Computed values

Compound; System; Method; Remark; Result
aqueous cleavage of the Si-O bond of Si(OH)3-OAl(OH)3⁻ (a cluster model of a silicate of Al) by acid hydrolysis with H3O⁺; 3 further explicit waters, etchant at 1 mol/L, associative path; ωB97M-V/C-PCM//B3LYP-D4; "this method missed its lab check; the change with temperature is unreliable; the metal has fewer neighbors than in many solids, so may react far more easily than its film; the metal may hold too few waters; forms with a further bridge, which can be much lower, were left out"; "per-bond log10 TST rate (rate in s⁻¹) for 1 M etchant at T = 80 °C -0.5; per-bond log10 TST rate (rate in s⁻¹) for 1 M etchant at T = 160 °C 1.8"
wet-etch step in which aqueous HF2⁻ breaks the Ge-Si bond of the SiGe cluster model Ge(SiH3)(OH)2-SiH3; 4 further explicit waters, etchant at 1 mol/L, direct path with no adduct; PBE0-D3(BJ)/SMD//B3LYP-D4; "this method missed its lab check; the change with temperature is unreliable; ωB97M-V's barriers for Ge and SiGe are far above those from measured etch rates"; per-bond log10 TST rate (rate in s⁻¹) for 1 M etchant at T = 80 °C -7.9
water-induced Ge–Sn bond scission in aqueous GeF3-SnH3 (a molecular model of GeSn); 3 further explicit waters, in pure water, associative path; r2SCAN-D4/SMD//B3LYP-D4; "this method missed its lab check; the change with temperature is unreliable"; "log10 of the reaction rate per bond in 1/s from the Eyring equation for pure water at 80 °C -9.4; log10 of the reaction rate per bond in 1/s from the Eyring equation for pure water at 160 °C -7.1"
OH⁻-induced Si–Si cleavage of SiH(SiH3)(OH)-SiH3 in water (cluster model for Si); 3 further explicit waters, etchant at 1 mol/L, associative path; ωB97M-V/C-PCM//B3LYP-D4; "this method missed its lab check; the change with temperature is unreliable"; per-bond log10 TST rate (rate in s⁻¹) for 1 M etchant at T = 80 °C 5.2
the aqueous oxidation of the Ga-As bond of Ga(OH)2(H2O)-AsH2 (a cluster model of GaAs) by H2O2; 3 further explicit waters, etchant at 1 mol/L, multistep oxidation; DLPNO-CCSD(T)/CBS//B3LYP-D4 plus ωB97M-V/SMD solvation; "this method missed its lab check; the change with temperature is unreliable; B3LYP-D4 and ωB97M-V disagree, so the saddle may be misplaced; the metal has fewer neighbors than in many solids, so may react far more easily than its film; the metal may hold too few waters; ωB97M-V's barriers on metals are below measured ones"; per-bond log10 TST rate (rate in s⁻¹) for 1 M etchant at T = 80 °C -3.1
Si–N bond cleavage by aqueous H2PO4⁻ in the silicon nitride cluster model Si(NHSiH3)2(OH)-NHSiH3; 3 further explicit waters, etchant at 1 mol/L, associative path; LC-ωPBE-D3(BJ)/SMD//B3LYP-D4; "this method missed its lab check; the change with temperature is unreliable; ωB97M-V's Si-N barriers are far below those from measured etch rates"; "per-bond log10 TST rate (rate in s⁻¹) for 1 M etchant at T = 80 °C 3.7; per-bond log10 TST rate (rate in s⁻¹) for 1 M etchant at T = 160 °C 3.5"
the aqueous cleavage of the Sn-O bond of Sn(OH)3-OSn(OH)2CH3 (a cluster model of a tin-oxo resist) by OH⁻; 3 further explicit waters, etchant at 1 mol/L, hydrolysis; r2SCAN-D4/SMD//B3LYP-D4; "this method missed its lab check; the change with temperature is unreliable; the metal has fewer neighbors than in many solids, so may react far more easily than its film; the metal may hold too few waters; ωB97M-V's barriers on metals are below measured ones; forms with a further bridge, which can be much lower, were left out"; per-bond log10 TST rate (rate in s⁻¹) for 1 M etchant at T = 80 °C 8.7
the aqueous cleavage of the Si-N bond of Si(NH2)3-NHSiH3 (a cluster model of silicon nitride) by H3PO4; 3 further explicit waters, etchant at 1 mol/L, associative path; ωB97M-V/C-PCM//B3LYP-D4; "this method missed its lab check; the change with temperature is unreliable; probably overstates the barrier, as another protonated group would leave first; ωB97M-V's Si-N barriers are far below those from measured etch rates"; "per-bond log10 TST rate (rate in s⁻¹) for 1 M etchant at T = 80 °C 1.5; per-bond log10 TST rate (rate in s⁻¹) for 1 M etchant at T = 160 °C 3.5"
Si-Si cleavage reaction between F⁻(aq) and the Si(OH)F2-SiH3 cluster model of silicon; 3 further explicit waters, etchant at 1 mol/L, associative path; PBE0-D3(BJ)/SMD//B3LYP-D4; "this method missed its lab check; the change with temperature is unreliable"; per-bond log10 TST rate (rate in s⁻¹) for 1 M etchant at T = 80 °C 1.5
Si-Si cleavage reaction between F⁻(aq) and the Si(SiH3)F2-SiH3 cluster model of silicon; 3 further explicit waters, etchant at 1 mol/L, associative path; PBE0-D3(BJ)/SMD//B3LYP-D4; "this method missed its lab check; the change with temperature is unreliable"; per-bond log10 TST rate (rate in s⁻¹) for 1 M etchant at T = 80 °C 2.7
aqueous oxidation of the Ge-Si bond of GeH-Si at a corner of a ten-atom cage cut from silicon and capped with H, as on a (111) face, with Si elsewhere (a cluster model of SiGe) by HO2⁻; 3 further explicit waters, etchant at 1 mol/L, multistep oxidation; r2SCAN-D4/SMD//B3LYP-D4; "this method missed its lab check; the change with temperature is unreliable; ωB97M-V's barriers for Ge and SiGe are far above those from measured etch rates"; per-bond log10 TST rate (rate in s⁻¹) for 1 M etchant at T = 80 °C 5.3
aqueous-phase scission of the germanium–oxygen bond in Ge(OGeH3)(OH)2-OGeH3 (a molecular model for GeO2) by HCl; 3 further explicit waters, etchant at 1 mol/L, its parts already together, associative path; LC-ωPBE-D3(BJ)/SMD//B3LYP-D4; "this method missed its lab check; the change with temperature is unreliable"; log10 of the reaction rate per bond in 1/s from the Eyring equation at 80 °C with the preassociated etchant complex at 1 M 7.7
OH⁻-induced Si–Si cleavage of Si(SiH3)3-SiH3 in water (cluster model for Si); 3 further explicit waters, etchant at 1 mol/L, direct path with no adduct; ωB97M-V/C-PCM//B3LYP-D4; "this method missed its lab check; the change with temperature is unreliable"; per-bond log10 TST rate (rate in s⁻¹) for 1 M etchant at T = 80 °C 1.8
SiF3-NHSiH3 + HCl reaction in water (Si–N bond breaking, silicon nitride cluster model); 3 further explicit waters, etchant at 1 mol/L, its parts already together, associative path; PBE0-D3(BJ)/SMD//B3LYP-D4; "this method missed its lab check; the change with temperature is unreliable; ωB97M-V's Si-N barriers are far below those from measured etch rates"; log10 of the reaction rate per bond in 1/s from the Eyring equation at 80 °C with the preassociated etchant complex at 1 M 3.8
acidic hydrolysis of SiF3-OSi(NH2)3 (a SiON cluster model) at the Si-O bond by H3O⁺ in aqueous solution; 3 further explicit waters, etchant at 1 mol/L, associative path; PBE0-D3(BJ)/SMD//B3LYP-D4; "this method missed its lab check; the change with temperature is unreliable"; "per-bond log10 TST rate (rate in s⁻¹) for 1 M etchant at T = 80 °C 7.8; per-bond log10 TST rate (rate in s⁻¹) for 1 M etchant at T = 160 °C 8.9"
the aqueous cleavage of the Al-N bond of Al(OH)2(H2O)-NHAl(OH)2(H2O) (a cluster model of AlN) by HF with H3O⁺; 3 further explicit waters, etchant at 1 mol/L, its parts already together, a path on which the metal first binds the new group; DLPNO-CCSD(T)/CBS//B3LYP-D4 plus ωB97M-V/SMD solvation; "this method missed its lab check; the change with temperature is unreliable; the metal has fewer neighbors than in many solids, so may react far more easily than its film; the metal may hold too few waters; ωB97M-V's barriers on metals are below measured ones; forms with a further bridge, which can be much lower, were left out"; log10 of the reaction rate per bond in 1/s from the Eyring equation at 80 °C with the preassociated etchant complex at 1 M 1.5